We ran r²SCAN on Ca₂PdAlO₆ [P2₁/c, No. 14] (remark: metallic, and in good metals electrons carry most of the heat) and found that its bulk over shear modulus is 2.13, its longitudinal sound speed is 7.80 km/s, its transverse sound speed is 4.19 km/s, its mean sound speed is 4.68 km/s, its Debye temperature is 631 K and its minimum lattice thermal conductivity is 1.8 W/(m K).
We ran r²SCAN on Li4Ir2GaSi [P-4m2] and found that its volume is 12.6 Å³/atom.
We ran r²SCAN shifted to the HSE06 gap on Y₃Ge₆N₁₁ [P4bm, No. 100] and found that its refractive index at long wavelengths is 2.23, its electronic permittivity is 4.98, its refractive index at 589 nm is 2.30, its birefringence at long wavelengths is 0.013, its birefringence at 589 nm is 0.016 and its Abbe number is 26.
When LiSmCu₂P₂ [P-3m1, No. 164] is calculated with r²SCAN, the absorption of a small sphere in water (400 to 700 nm) is 12 μm²/μm³ and the absorption of a small sphere in water (700 to 1350 nm) is 4.1 μm²/μm³.
We ran r²SCAN on NaLi₂Np₂O₇ [I4/mmm, No. 139] and found that its nearest neighbours (Np–O) is 1.96 Å, its nearest neighbours (Li–O) is 2.15 Å and its nearest neighbours (Na–O) is 2.95 Å.
We ran r²SCAN+rVV10 on Tl4Y3NpSe8 [R-3m] and found that its mean electron effective mass is 0.85 m_e.
We ran HSE06 on iron mononitride (FeN) [Pmmn, No. 59] and found that its calculated least direct gap is 2.04 eV.
When HfCo₂Al₅ [I4/mmm, No. 139] is calculated with r²SCAN, the shear modulus is 101 GPa, the Young's modulus is 242 GPa, the Poisson ratio is 0.20, the density is 6.33 g/cm³, the hydrostatic bulk modulus is 137 GPa and the universal anisotropy index is 0.19.